Computed values

Pt5S4Se6 in P-3m1, neutral Se vacancy (site 3 of 3), 60-atom cell, from the pure elements by r2SCAN-L (remark: doubtful: it includes the strain energy of another functional's geometry) -> ΔE_f 1.57 eV
ordered Sn0.375Ge0.25Si0.375 in P3m1, neutral Si vacancy (V_Si) (site 3 of 3), vs. pure elements, 32 atoms/cell by r2SCAN+SOC (remark: doubtful: it includes the strain energy of another functional's geometry) -> ΔE_f -0.13 eV